Computed values

formula  symmetry  functional  modulus of rigidity (G) [GPa]  Young's modulus (Y) [GPa]  experimental value
V5Te8  C2/m  r2SCAN  32  80  -
ordered Hf0.5Zr0.5N  P4/mmm, No. 123  r2SCAN  162  406  -
Y3Ir3Al  Cmcm  r2SCAN  36  100  -
Dy2RuSi2  C2/m, No. 12  r2SCAN  66  165  -
MnP-type nickel monosilicide  -  r2SCAN  93  238  NiSi (Pnma): Young's modulus = 132 GPa (average for polycrystalline thin film)
Ca2Cd2Bi3  C2/m, No. 12  r2SCAN+rVV10  18  46  -
HfNi2Ir  P4/mmm, No. 123  r2SCAN  109  280  -
Ba3Nb2O7  I4/mmm, No. 139  r2SCAN  70  179  -
Tl2S  P-3m1  r2SCAN+rVV10  9  23  -
TaCd7Sn8Sb8As8  P1  r2SCAN+rVV10  19  51  -
KTlZrS3  P2_1/m, No. 11  r2SCAN+rVV10  24  60  -
ordered InAs0.75P0.25  P-43m, No. 215  r2SCAN  30  77  -
CuAsO4  C2/c, No. 15  r2SCAN  23  56  -
Nb2AlC MAX phase  P6_3/mmc, No. 194  r2SCAN+rVV10  122  301  shear modulus = 117 GPa, Young's modulus = 286 GPa
LuAu2In  Fm-3m, No. 225  r2SCAN  26  71  -
YO  R-3m  r2SCAN  52  136  -